First-principles data

formula & space group & system & functional & formation enthalpy [eV/atom] \\
\hline
KScIn$_2$Br$_6$ & No. 146 & R3 order with 70% unlike pairs & PBEsol & -1.40 \\